beta-Ga$_2$O$_3$, $\mathrm{V_{Ga}}$–$\mathrm{N_{O}}$ pair, Ga site: 4-fold O coordination, mean distance 1.84 Å, O site: 3-fold Ga coordination, mean distance 1.87 Å, net moment 1 μB (q = +1) and 2 μB (q = 0), metastable geometry for q = +1 / r2SCAN (remark: it has rearranged away from the named sites; the same atoms are lower as another defect; one charge is never the lowest (negative U); this method missed its lab check) / transition level above valence band (+1/0) 1.71 eV / transition level below conduction band (+1/0) 1.31 eV
wurtzite InN, $\mathrm{Li_{In}}$ / r2SCAN with HSE06 band edges + a hydrogenic model with r2SCAN's band mass (remark: an unsure finite-size correction; this method missed its lab check) / transition level above valence band (+2/+1) 0.66 eV / transition level below conduction band (+2/+1) 0.02 eV / transition level above valence band (+1/0) 0.67 eV / transition level below conduction band (+1/0) 0.01 eV
niobium ad-atom on a single freestanding sheet of 2H-phase MoS$_2$ / dielectric-dependent range-separated hybrid r2SCAN (remark: the same atoms are lower as another defect; a charge is only barely stable; such values missed their lab check) / transition level above valence band (0/-1) 2.72 eV / transition level below conduction band (0/-1) 0.03 eV / transition level relative to the vacuum level (0/-1) -3.94 eV
baddeleyite-type HfO$_2$, $\mathrm{Zr_{Hf}}$–$\mathrm{La_{Hf}}$ pair, net magnetization 1 μB (q = 0), 0 μB (q = -1) / HSE06 / transition level above valence band (0/-1) 0.76 eV / transition level below conduction band (0/-1) 4.96 eV
orthorhombic Sb$_2$S$_3$, $\mathrm{Ag_{i}}$ / G0W0 from r2SCAN + r2SCAN+rVV10 relaxation energies (remark: a lower state may be missing; less sure for a partly filled d or f shell; not converged with the cell's size; not checked against measurements) / transition level above valence band (+1/-1) 1.38 eV
argutite (GeO$_2$), $\mathrm{Pd_{i}}$ / r2SCAN with HSE06 band edges (remark: a lower state may be missing; less sure for a partly filled d or f shell; the host's gap may be too narrow) / transition level above valence band (+2/+1) 2.54 eV / transition level below conduction band (+2/+1) 1.21 eV / transition level above valence band (+1/0) 2.98 eV / transition level below conduction band (+1/0) 0.77 eV
α-SnO in P4/nmm, interstitial Ta / DD-RSH-CAM (remark: an unsure finite-size correction; a lower state may be missing; spin-orbit coupling matters here, and is left out; less sure for a partly filled d or f shell; a charge may not be stable; the host's gap may be too wide; this method missed its lab check) / transition level above valence band (+3/+2) 0.21 eV / transition level above valence band (+2/+1) 0.35 eV / transition level above valence band (+1/0) 0.39 eV
diamond (C), $\mathrm{Zr_{C}}$, ground-state configuration in each charge state / HSE06 / transition level above valence band (0/-1) 4.86 eV / pressure coefficient of the transition level's height above the valence band (0/-1) 4 meV/GPa / pressure coefficient of the transition level's depth below the conduction band (0/-1) 2 meV/GPa
4H-SiC, pair made of silicon-site vanadium and carbon-site fluorine, ground-state configuration in each charge state / r2SCAN (remark: its two charges lie on unlike sites or axes; not checked against measurements) / transition level above valence band (+2/0) 1.11 eV / pressure coefficient of the transition level's height above the valence band (+2/0) 3 meV/GPa / pressure coefficient of the transition level's depth below the conduction band (+2/0) -1 meV/GPa
Pb$_2$ZrTiO$_6$ in R3m, no. 160, $\mathrm{Ni_{Ti}}$ / r2SCAN with HSE06 band edges (remark: less sure for a partly filled d or f shell; a charge may not be stable; the host's gap is unsure; this method missed its lab check) / transition level above valence band (+2/0) 0.21 eV / transition level below conduction band (+2/0) 3.67 eV / transition level above valence band (0/-1) 1.05 eV / transition level below conduction band (0/-1) 2.83 eV / transition level above valence band (-1/-2) 1.10 eV / transition level below conduction band (-1/-2) 2.78 eV
zinc-blende GaAs in F-43m, Si on As's site next to a vacancy of Ga, net spin 1 μB at charge -1 and 0 μB at charge -2 / HISS (remark: one charge is never the lowest (negative U); this method missed its lab check) / transition level above valence band (-1/-2) 0.62 eV / transition level below conduction band (-1/-2) 1.10 eV
α-Al2O3 in R-3c, Hf on Al's site next to Zn on Al's site, in its lowest form at each charge / r2SCAN (remark: not checked against measurements) / transition level above valence band (+1/0) 0.17 eV / pressure coefficient of the transition level's height above the valence band (+1/0) 4 meV/GPa / pressure coefficient of the transition level's depth below the conduction band (+1/0) 46 meV/GPa
ZrSiO4 in I41/amd, Ru on Si's site / r2SCAN with HSE06 band edges (remark: less sure for a partly filled d or f shell; the host's gap may be too narrow) / transition level above valence band (+2/+1) 1.64 eV / transition level below conduction band (+2/+1) 4.81 eV / transition level above valence band (+1/0) 2.64 eV / transition level below conduction band (+1/0) 3.81 eV / transition level above valence band (0/-1) 3.82 eV / transition level below conduction band (0/-1) 2.62 eV
BiSbTe$_3$ in P2/m, no. 10, $\mathrm{Sn_{Te}}$, ordered alloy, 2n site, 1 Sb + 2 Bi nearest neighbours at a mean 3.04 Å / HSE06 (remark: an unsure finite-size correction; spin-orbit coupling matters here, and is left out; this method missed its lab check) / transition level above valence band (0/-2) 0.22 eV / transition level below conduction band (0/-2) 0.41 eV
Mg$_3$CdTe$_4$ in P$\bar{4}$3m, no. 215, $\mathrm{F_{i}}$, ordered alloy / DD-RSH-CAM (remark: a lower state may be missing; spin-orbit coupling matters here, and is left out; a charge may not be stable; the guest may have taken a host atom's site; this method missed its lab check) / transition level above valence band (+3/+1) 0.03 eV / transition level below conduction band (+3/+1) 3.33 eV
diamond cubic Si, $\mathrm{H_{i}}$–$\mathrm{Ag_{Si}}$ pair, ground-state configuration in each charge state / DD-r2SCAN (remark: the spin is unsure) / transition level above valence band (+1/0) 0.20 eV / pressure coefficient of the transition level's height above the valence band (+1/0) 28 meV/GPa / pressure coefficient of the transition level's depth below the conduction band (+1/0) -45 meV/GPa
F substitutional at the Te site of freestanding single-layer 2H-MoTe$_2$ / dielectric-dependent range-separated hybrid r2SCAN (remark: the defect holds the carrier little better than the perfect sheet does; a charge is only barely stable; such values missed their lab check) / transition level above valence band (-1/-2) 2.09 eV / transition level below conduction band (-1/-2) -0.19 eV / transition level relative to the vacuum level (-1/-2) -3.31 eV
wurtzite GaN in P63mc, Ge on Ga's site next to Li on Ga's site, net spin 2 μB at charge +1 and 1 μB at charge 0 / HISS (remark: this method missed its lab check) / transition level above valence band (+1/0) 0.64 eV / transition level below conduction band (+1/0) 3.42 eV
MgZn$_3$Se$_4$ in P$\bar{4}$3m, no. 215, $\mathrm{Pd_{Zn}}$, ordered alloy / r2SCAN with HSE06 band edges (remark: less sure for a partly filled d or f shell; the host's gap may be too narrow) / transition level above valence band (+1/0) 0.62 eV / transition level below conduction band (+1/0) 2.01 eV / transition level above valence band (0/-1) 1.53 eV / transition level below conduction band (0/-1) 1.11 eV
HfZrO$_4$ in P$\bar{1}$, no. 2, $\mathrm{Al_{i}}$, ordered alloy / r2SCAN with HSE06 band edges (remark: a lower state may be missing; a charge may not be stable; the host's gap may be too narrow; the carriers probably lie mostly on the host's atoms) / transition level above valence band (0/-1) 5.05 eV / transition level below conduction band (0/-1) 0.32 eV
orthorhombic Sb$_2$Se$_3$, $\mathrm{Pt_{i}}$ / G0W0 from r2SCAN + r2SCAN+rVV10 relaxation energies (remark: a lower state may be missing; spin-orbit coupling matters here, and is left out; less sure for a partly filled d or f shell; not converged with the cell's size; not checked against measurements) / transition level above valence band (+4/+2) 0.49 eV / transition level above valence band (0/-2) 0.85 eV
ordered AlSb$_{0.75}$As$_{0.25}$ in P$\bar{4}$3m, Bi on the Al site, an ordered alloy / DD-RSH-CAM (remark: spin-orbit coupling matters here, and is left out) / transition level above valence band (+1/0) 0.63 eV / transition level below conduction band (+1/0) 0.84 eV
rhombohedral perovskite LaAlO$_3$, $\mathrm{Si_{Al}}$–$\mathrm{N_{O}}$ pair, ground-state configuration in each charge state / r2SCAN (remark: not checked against measurements) / transition level above valence band (+4/+1) 0.37 eV
Se-substitutional Pt in freestanding ML InSe / r2SCAN+rVV10 (remark: such values missed their lab check) / transition level above valence band (0/-1) 2.42 eV / transition level below conduction band (0/-1) -0.35 eV / transition level relative to the vacuum level (0/-1) -3.85 eV